Simulation summary

Calculations on an Al atom (bonded to 3 O at 1.74 to 1.86 Å and 3 Ru at 2.60 to 2.73 Å; 2.1 Å into the amorphous Al2O3 from the electrode's outer plane) in a stack of amorphous Al2O3 between Ru(0001) electrodes with r²SCAN ΔSCF (remark: atoms' shifts narrowly missed their lab check; one small model of the interface; the stack has a lower, rebuilt form; the oxide's binding energies are probably too high) yield a Fermi-level-referenced Al 2p binding energy (calibrated with one measured line) of 73.31 eV.

Calculations on an Al atom (bonded to 4 O at 1.72 to 1.83 Å; 5.0 Å into the amorphous Al2O3 from the electrode's outer plane) in a stack of Mo(110)/a-Al2O3/Mo(110) stack with 6.2 extra O atoms per nm² with LAK ΔSCF on r²SCAN geometries (remark: atoms' shifts narrowly missed their lab check; one small model of the interface; the stack has a lower, rebuilt form; the oxide's binding energies are probably too high) yield a Fermi-level-referenced Al 2p binding energy (calibrated with one measured line) of 75.27 eV.

With PBEsol ΔSCF on r²SCAN geometries, we obtain for an Al atom (bonded to 5 O at 1.82 to 2.02 Å; 4.6 Å into the amorphous Al2O3 from the electrode's outer plane) in a stack of W(110)/a-Al2O3/W(110) stack with 6.2 extra O atoms per nm² (remark: atoms' shifts narrowly missed their lab check; one small model of the interface; the stack has a lower, rebuilt form; the oxide's binding energies are probably too high) a Fermi-level-referenced Al 2p binding energy (calibrated with one measured line) of 75.90 eV.

Calculations on an Al atom (bonded to 3 O at 1.80 to 1.86 Å and 2 Pt at 2.45 to 2.83 Å; 2.2 Å into the amorphous Al2O3 from the electrode's outer plane) in a stack of amorphous Al2O3 MIM capacitor with Pt(111) electrodes with LAK ΔSCF on r²SCAN geometries (remark: atoms' shifts narrowly missed their lab check; one small model of the interface; the oxide's binding energies are probably too high) yield a Fermi-level-referenced Al 2p binding energy (calibrated with one measured line) of 73.63 eV.